Calculated properties

| formula | case | method | remark | result |
|---|---|---|---|---|
| reaction Hf(NH3)CpCl* → HfCpCl* + NH3* on Hf/N-terminated HfN(100) | - | optB88-vdW//rev-vdW-DF2 | this method puts whole depositions too far uphill | Δ_rE for separately adsorbed species -0.66 eV |
| elementary step CH3CO* + * → CH3C* + O* on NiAl(100) with Al termination | - | rev-vdW-DF2 | not checked against measurements | Δ_rE for separately adsorbed species -0.73 eV |
| otherwise H-terminated Ge(001)-(2×1) | reaction SnH3* + H* → SnH2* + H2(g) (elimination from an adsorbed fragment; the group's H leaves with the other site's H) at the two atoms of one dimer (Ge-SnH3 and Ge-H), 2.56 nm² supercell | RPBE//r2SCAN+rVV10 | not checked against measurements; the path's product lies well above the lowest | ΔE_rxn (separated products) 1.31 eV; pre-desorption reaction energy (to adsorbed products) 1.25 eV; desorption energy of the gaseous product 0.06 eV |
| the reaction Al(N(CH3)2)(Me-amd)* → Al(N(CH3)2)* + Me-amd* on Al/Cu-terminated θ-CuAl2(101) | Me-amd: N,N'-dimethylacetamidinate | optB88-vdW//rev-vdW-DF2 | this method puts whole depositions too far uphill | Δ_rE for separately adsorbed species 0.46 eV |
| reaction WO(OH)Cl2* + H* → WOCl2* + H2O* on the W(110) surface | - | rev-vdW-DF2 | this method puts whole depositions too far uphill | Δ_rE for separately adsorbed species 1.22 eV |
| WO3 glass | reaction W-O + NH3 → W-NH2 + H-O of one molecule with one W-O bond, minimum over the sampled bonds of this type | r2SCAN+rVV10 | this method missed its lab check on reaction energies; a learned potential made the glass; its cells are open ones, with large voids; the search is unsure in glasses with a metal | net reaction energy E_rxn (reference: molecule in vacuum and empty glass matrix, negative values favorable) -0.75 eV |
| Si(100)-(2×1), with one H on each dimer atom | etch step (*Si)2(*SiH)SiH + H2O2(g) → (*Si)(*SiH)SiH(OH) + *Si(OH) (H2O2 breaking the Si-Si back bond; doped with As; As in place of a subsurface Si, two bonds from the site), 1.18 nm² cell | HSE06-D3(BJ)//r2SCAN+rVV10 | not checked against measurements; a state is metallic, and so sensitive to the k-mesh; for very heavy doping, and the dopant's effect is uncertain by about 0.1 eV; its electronic state is in doubt; other bonds change too | product energy relative to the separated reactants -3.95 eV |
| surface reaction MoBr2(ads) + H(ads) → MoBr(ads) + HBr(ads) on Si-terminated hexagonal MoSi2(10-11) | - | rev-vdW-DF2 | this method puts whole depositions too far uphill | Δ_rE for separately adsorbed species 1.26 eV |
| La2O3 glass | reaction La-O + HBr → La-Br + H-O of one molecule with one La-O bond, for one 2.53 Å bond chosen for a low-energy transition state, attacked La bonded to 6 O, leaving O bonded to 4 La at 98°, 106° and 139° to that bond | r2SCAN+rVV10 | this method missed its lab check on reaction energies; a learned potential made the glass; other bonds change too; the search is unsure in glasses with a metal; the molecule falls apart with no barrier; the attacked bond doesn't fully break; includes a lasting rearrangement of the glass | net reaction energy E_rxn (reference: molecule in vacuum and empty glass matrix, negative values favorable) -2.67 eV |
| ZnF2(110) surface | ligand transfer F* + NbCl5 → Cl* + NbFCl4, which hands Cl to a top Zn atom (originally bonded to 5 F), 1.65 nm² supercell | HSE06-D3(BJ)//r2SCAN+rVV10 | not checked against measurements; the product has a lower form | E_rxn, isolated reactants to isolated products 0.06 eV; product desorption energy 1.70 eV |
| HfF4(100) | ligand transfer F* + SiCl4 → Cl* + SiFCl3, which hands Cl to a top Hf atom (originally bonded to 6 F; already with 2 Cl in place of as many F), 1.52 nm² cell | HSE06-D3(BJ)//r2SCAN+rVV10 | not checked against measurements; other bonds change too | E_rxn, isolated reactants to isolated products 0.34 eV; final-state energy before desorption, relative to the separated reactants -0.43 eV; product desorption energy 0.77 eV |
| GeSe2 glass | reaction Se-Se + HBr → Se-Br + H-Se of one molecule with one Se-Se bond, at one 2.34 Å bond picked for a low transition state and for a low product, with the attacked Se bonded to 1 Se and 1 Ge, and the leaving Se to 1 Se and 1 Ge at an angle of 101° to the bond | PBE0-D3(BJ) on r2SCAN+rVV10 geometries | the same calculation in r2SCAN+rVV10 missed its lab check on reaction energies; a learned potential made the glass; counted from a lower form of the glass | net reaction energy E_rxn (reference: molecule in vacuum and empty glass matrix, negative values favorable) -0.19 eV |
| elementary step Al(acac)(CH3)* → Al(CH3)* + acac* on Mo(111) | acac: acetylacetonate | optB88-vdW//rev-vdW-DF2 | this method puts whole depositions too far uphill | Δ_rE for separately adsorbed species 0.28 eV |
| amorphous SiO2 with 4.1 OH/nm² | reaction O-H* + O-SiI3* → (O)2SiI2* + HI (later ligand exchange; following O-H* + SiI4 → O-SiI3* + HI; the grafted Si is bonded to one O of the surface), 1.45 nm² supercell | ωB97M-V//r2SCAN+rVV10 with a CCSD(T) cluster correction | not checked against measurements; one patch of a glass that a learned potential made | ΔE_rxn (separated products) 0.29 eV; pre-desorption reaction energy (to adsorbed products) -0.05 eV; desorption energy of the gaseous product 0.34 eV |
| clean InAs(001)-β2(2×4) | reaction Si2H6(g) → SiH3* + SiH3* (dissociative adsorption; SiH3 goes to the In atom and SiH3 to the As atom) at a threefold atom at the trench's edge and the dimer atom that it bears (bare In and bare As), 2.96 nm² cell | rev-vdW-DF2//r2SCAN+rVV10 | not checked against measurements; the path's product lies well above the lowest | reaction energy from separated reactants to product 0.21 eV |
| 3C-SiC(001)-2×1, otherwise covered with H | reaction Cl* + H* → HCl(g) (recombinative desorption) at the two atoms of one dimer (Si-Cl and Si-H), 1.52 nm² supercell | RPBE//r2SCAN+rVV10 | not checked against measurements | ΔE_rxn (separated products) 3.16 eV |
| Cl loss from WCl6* to form WCl5* and Cl* on the Si-terminated (112) facet of tetragonal-phase WSi2 already carrying 14.5 Si adatoms per nm² | supercell area of 1.24 nm² | r2SCAN+rVV10//rev-vdW-DF2 | this method puts whole depositions too far uphill; the layer rearranges into a lower form than its reference; an adsorbed state may be short-lived; the surface itself rearranges; the search may have missed a lower arrangement of the layer | Δ_rE for separately adsorbed species -1.75 eV |
| SrTiO3 glass | reaction Sr-O + HCl → Sr-Cl + H-O of one molecule with one Sr-O bond, minimum over the sampled bonds of this type | r2SCAN on r2SCAN+rVV10 geometries | the same calculation in r2SCAN+rVV10 missed its lab check on reaction energies; a learned potential made the glass; the search is unsure in glasses with a metal; the attacked bond doesn't fully break | net reaction energy E_rxn (reference: molecule in vacuum and empty glass matrix, negative values favorable) -1.73 eV |
| elementary step HCN* + * → CH* + N* on Pt(111) | - | RPBE//rev-vdW-DF2 | not checked against measurements | Δ_rE for separately adsorbed species -0.30 eV |
| bond cleavage in N2H4* yielding NH2NH* and H* on the (111) facet of Ir after preadsorption of 1.9 C5H4Et per nm² | supercell area of 1.61 nm² | optB88-vdW//rev-vdW-DF2 | not checked against measurements | Δ_rE for separately adsorbed species 0.00 eV |
| hydroxylated monoclinic ZrO2(001), with 7.5 bridging OH per nm² | reaction O-H* + Ti(NMe2)4 → O-Ti(NMe2)3* + HNMe2 (first ligand exchange), 1.07 nm² cell | HSE06-D3(BJ)//r2SCAN+rVV10 | not checked against measurements | E(separated products) − E(separated reactants) -1.56 eV; E(separated products) − E(separated reactants) at the best site found -2.32 eV; reaction energy ΔE from non-interacting reactants to adsorbed products, desorption not included -1.85 eV; desorption energy of the gas-phase product 0.29 eV |
| the reaction NiN* → Ni* + N* on Al-terminated Ni2Al3(10-11) | - | RPBE//rev-vdW-DF2 | this method puts whole depositions too far uphill | Δ_rE for separately adsorbed species -1.67 eV |
| LiF(100) surface | ligand transfer F* + Si(CH3)3(OCH3) → OCH3* + SiF(CH3)3, which hands OCH3 to a top Li atom (originally bonded to 5 F), 1.18 nm² supercell | rev-vdW-DF2//r2SCAN+rVV10 | not checked against measurements; a surface atom is also pulled from its site; the product has a lower form | E_rxn, isolated reactants to isolated products 2.40 eV; product desorption energy 0.93 eV |
| Al(N(CH3)2)2(a) + ZrI4(a) → Al(N(CH3)2)2I(a) + ZrI3(a) on Al-terminated D023-ZrAl3 (110) | - | r2SCAN+rVV10//rev-vdW-DF2 | this method puts whole depositions too far uphill | Δ_rE for separately adsorbed species 0.14 eV |